crystal & symmetry & measured & theory & result \\
\hline
Cd$_{4}$SeF$_{6}$ & R-3m & - & r2SCAN meta-GGA & hole mass (in the ab plane) 0.85 m_e \\
BiGeTe$_{3}$ & P-31m & - & r2SCAN+rVV10 & hole mass (in the ab plane) 0.72 m_e; hole mass (along c) 0.27 m_e \\
RaAg$_{2}$GeS$_{4}$ & I-42m & - & r2SCAN meta-GGA & hole mass (in the ab plane) 0.58 m_e; hole mass (along c) 0.87 m_e \\
Rb$_{3}$Pb$_{2}$Br$_{2}$Cl$_{5}$ & I4/mmm & - & r2SCAN+rVV10 & hole mass (in the ab plane) 0.27 m_e \\
SrGe$_{2}$F$_{6}$ & C2/c & - & r2SCAN meta-GGA & hole mass (along b) 4.2 m_e; hole mass (at 15° from the normal to the bc plane) 5.2 m_e; hole mass (at 15° from c) 35 m_e \\
MgCd$_{2}$ZnO$_{4}$ & Imma & - & r2SCAN meta-GGA & hole mass (along c) 0.65 m_e; hole mass (along a) 1.1 m_e; hole mass (along b) 1.5 m_e \\
Cs$_{3}$Dy$_{3}$ZrS$_{8}$ & R-3m & - & r2SCAN+rVV10 & hole mass (in the ab plane) 0.60 m_e; hole mass (along c) 13 m_e \\
Sr2HTeF & I-4m2 & - & r2SCAN meta-GGA & hole mass (in the ab plane) 0.44 m_e \\
4H-zinc sulfide & - & ZnS (hexagonal): hole mass = 1.4 m_e (along c, heavy hole); ZnS (α, P63mc): hole mass = 0.5 m_e (in the basal plane) & r2SCAN meta-GGA & hole mass (in the ab plane) 1.0 m_e; hole mass (along c) 1.3 m_e \\
(NH$_{4}$)$_{2}$InF$_{5}$ & C2/c & - & r2SCAN+rVV10 & hole mass (at 6° from a) 4.5 m_e; hole mass (along b) 6.3 m_e; hole mass (at 6° from the normal to the ab plane) 10 m_e \\
K$_{2}$ReBr$_{2}$Cl$_{4}$ & C2/m & - & r2SCAN+rVV10 & hole mass (along b) 1.4 m_e; hole mass (along c) 1.5 m_e \\
LuCuOS & P4/nmm & - & r2SCAN meta-GGA & hole mass (in the ab plane) 0.90 m_e; hole mass (along c) 4.4 m_e \\
Dy$_{2}$Hf$_{2}$Mo$_{7}$O$_{28}$ & C2/c & - & r2SCAN meta-GGA & hole mass (at 3° from c) 5.7 m_e; hole mass (at 3° from the normal to the bc plane) 45 m_e \\
Cs$_{3}$Ca$_{2}$CdF$_{9}$ & P-3m1 & - & r2SCAN meta-GGA & hole mass (in the ab plane) 7.1 m_e; hole mass (along c) 8.1 m_e \\
K$_{2}$SmYS$_{4}$ & P2/m & - & r2SCAN+rVV10 & hole mass (along b) 0.64 m_e; hole mass (along a) 0.65 m_e; hole mass (normal to the ab plane) 3.5 m_e \\
BaCo$_{2}$Si$_{2}$O$_{7}$ & C2/c & - & r2SCAN+U & hole mass (at 6° from [10−1]) 5.8 m_e; hole mass (at 29° from [101]) 11 m_e \\
MgGaAlO$_{4}$ & P4$_{1}$22 & - & r2SCAN meta-GGA & hole mass (in the ab plane) 2.3 m_e; hole mass (along c) 5.4 m_e \\
NpBr$_{2}$F & R3m & - & r2SCAN+rVV10 & hole mass (in the ab plane) 26 m_e; hole mass (along c) 28 m_e \\
K$_{2}$Zn$_{3}$F$_{8}$ & C2/m & - & r2SCAN meta-GGA & hole mass (along c) 3.6 m_e; hole mass (along b) 7.0 m_e \\
Tl$_{2}$In$_{3}$Br$_{5}$ & C2/m & - & r2SCAN+rVV10 & hole mass (at 13° from c) 0.38 m_e; hole mass (across that direction) 0.36 m_e \\
Cu2NiGeO4 & P2/m & - & r2SCAN+U & hole mass (along b) 0.98 m_e; hole mass (at 2° from [10−1]) 2.3 m_e; hole mass (at 7° from [101]) 8.5 m_e \\
Rb$_{2}$Np(PO$_{4}$)$_{2}$ & P-3 & - & r2SCAN meta-GGA & hole mass (in the ab plane) 22 m_e \\
Bi2Sn2Te2S3 & P-3m1 & - & r2SCAN+rVV10 & hole mass (in the ab plane) 0.22 m_e; hole mass (along c) 0.17 m_e \\
SrTeS3 & P2_12_12_1 & - & r2SCAN+rVV10 & hole mass (along a) 0.68 m_e; hole mass (along c) 0.84 m_e; hole mass (along b) 1.6 m_e \\
Ba4MnTaO8 & Cmmm & - & r2SCAN+U & hole mass (along a) 0.51 m_e; hole mass (along c) 0.51 m_e \\
Rb$_{6}$MoP$_{4}$ & P6$_{3}$mc & - & r2SCAN+rVV10 & hole mass (in the ab plane) 1.7 m_e; hole mass (along c) 2.4 m_e \\
CsTaTeO$_{6}$ & P312 & - & r2SCAN meta-GGA & hole mass (in the ab plane) 7.1 m_e; hole mass (along c) 2.1 m_e \\
Sr$_{3}$Mo$_{2}$N$_{6}$ & Imm2 & - & r2SCAN meta-GGA & hole mass (along c) 0.96 m_e; hole mass (along a) 2.0 m_e; hole mass (along b) 37 m_e \\
ZnFe$_{2}$F$_{6}$ & P4$_{2}$/mnm & - & r2SCAN+U & hole mass (in the ab plane) 36 m_e; hole mass (along c) 10 m_e \\
GaOF & P2$_{1}$/c & - & r2SCAN meta-GGA & hole mass (at 2° from c) 3.4 m_e; hole mass (along b) 6.3 m_e; hole mass (at 2° from the normal to the bc plane) 28 m_e \\
AgNi$_{2}$F$_{6}$ & P4$_{2}$/mnm & - & r2SCAN+U & hole mass (in the ab plane) 34 m_e \\
ZrSnSe$_{3}$ & C2/m & - & r2SCAN+rVV10 & hole mass (at 15° from a) 0.47 m_e; hole mass (at 15° from the normal to the ab plane) 0.88 m_e; hole mass (along b) 1.7 m_e \\